At the DFT-LDA level, the (101) surface of tetragonal Ba3Mg2 in P4/mmm, tetragonal (4.2-Å-thick slab) (remark: doubtful) shows a work function of 1.27 eV.
At the HSE06 hybrid DFT level, a slab cut parallel to the (110) plane of Pt4Pd5Zn4 (~14 Å thick, indexed on the ordered crystal's axes, outermost Pt replaced by Ni) (remark: doubtful) shows a work function of 4.47 eV.
According to DFT (PBEsol), the (001) surface of orthorhombic TaRh2 in Cmcm, orthorhombic (9.7-Å-thick slab) has a work function of 4.73 eV.
At the DFT (PBEsol) level, the (11-20) surface of rhombohedral RbCrSe2 in R-3m, rhombohedral (3.8-Å-thick slab) shows a work function of 3.34 eV.
At the optB88-vdW level, the (11-20) surface of trigonal PtCu4Ga in P-3m1, trigonal (6.2-Å-thick slab) shows a work function of 4.94 eV.
At the r2SCAN-L level, a (110) film of NbPt4Pd2 (about 11 Å thick (on the ordered crystal's own axes)) shows a work function of 5.00 eV.
According to DFT (PBEsol), a (110) film of NiSe (about 9 Å thick, with S for the outermost Se) has a work function of 4.92 eV.
At the HISS level, the (110) surface of Zr8C3N2 in C2/m (5.6 Å film) shows a work function of 3.20 eV.
According to DFT (PBEsol), the (100) surface of tetragonal Fe3Ni4Ga in I4/mmm, tetragonal (5.3-Å-thick slab) has a work function of 4.73 eV.
According to DFT (PBEsol), the (11-20) surface of rhombohedral Ga4BP4Sb in R3m, rhombohedral (5.7-Å-thick slab) has a work function of 4.69 eV.
At the vdW-DF-cx level, a slab cut parallel to the (110) plane of MgY2Au (about 8 Å thick, with mercury in place of the outermost gold) shows a work function of 3.93 eV.
According to DFT-LDA, the (110) surface of cubic ScTaRuFe in F-43m, cubic (8.7-Å-thick slab) has a work function of 4.52 eV.
At the SG4 level, the (001) surface of monoclinic Ta2Pt4Ni3 in C2/m, monoclinic (15.1-Å-thick slab) shows a work function of 4.74 eV.
According to DFT (PBEsol), a slab cut parallel to the (0001) plane of TaCo2Ni (~12 Å thick, indexed on the ordered crystal's axes, outermost Co replaced by Ir) has a work function of 5.38 eV.
At the DFT (PBEsol) level, the (110) surface of Ho2PdZn in P4/mmm (5.0 Å film) shows a work function of 3.06 eV.
At the DFT (PBEsol) level, the (010) surface of monoclinic Pd4Cu3In2 in C2/m, monoclinic (4.0-Å-thick slab) shows a work function of 4.77 eV.
At the HSE06 hybrid DFT level, the (110) surface of tetragonal Nb4Mo3Cr in P4/mmm, tetragonal (11.2-Å-thick slab) shows a work function of 4.56 eV.
According to r2SCAN+D3(BJ)-ATM, a freestanding sheet of monoclinic CuNb2Se6 in C2/m, monoclinic (number of layers: 2) has a work function of 5.21 eV.
According to HSE06 hybrid DFT, the (11-20) surface of hexagonal V4AgGaC2 in P-6m2, hexagonal (4.3-Å-thick slab) has a work function of 3.92 eV.
In the lab, ZrAl3 (phase not stated) shows a work function of 3.31 eV (1400 K, approximate). At the DFT-LDA level, the (111) surface of L12 ZrAl3 in Pm-3m, cubic (11.8-Å-thick slab) shows a work function of 4.62 eV.
According to DFT (PBEsol), I incorporated on the Te sublattice (next to 3 Cu and 2 Ti) in a sheet of Cu2TiTe3 (8.33% I substitution) (remark: doubtful) has a work function of 4.13 eV.
According to HSE06 hybrid DFT, the (010) surface of orthorhombic Pd2B in Pnnm, orthorhombic (5.1-Å-thick slab) has a work function of 4.70 eV.
According to HSE06 hybrid DFT, the (110) surface of tetragonal Hf3Mn2Fe in P4/mmm, tetragonal (8.8-Å-thick slab) (remark: doubtful) has a work function of 4.35 eV.
At the HSE06 hybrid DFT level, the (110) surface of tetragonal Ba4Mg3Ag in P4/mmm, tetragonal (11.9-Å-thick slab) shows a work function of 2.41 eV.